1. monoclinic Sc₅GeTe₅ (C2/m, monoclinic), (100)-oriented surface, 6.0 Å thick film: SG4 theoretical band gap 0.0 eV
2. Pd2CuIn (P3m1), (11-20) surface, 7.3 Å film: HISS theoretical band gap 0.0 eV
3. triclinic SrCuO₄ (P1̄, triclinic), (001)-oriented surface, 12.2 Å thick film: HSE theoretical band gap 0.0 eV
4. tetragonal Ba₂YO₃F (P4/nmm, tetragonal), (100)-oriented surface, 10.8 Å thick film: HSE theoretical band gap 3.5 eV
5. orthorhombic Ru₂Ni₃Al₅ (Cmmm, orthorhombic), (100)-oriented surface, 6.1 Å thick film: HSE theoretical band gap 0.0 eV
6. orthorhombic CaCu₂GaGe (Imm2, orthorhombic): HSE03 theoretical band gap 0.0 eV
7. BaZnO2 (Pna21): HSE theoretical band gap 3.8 eV
8. orthorhombic Ca₂PtP (Amm2, orthorhombic): HISS theoretical band gap 0.0 eV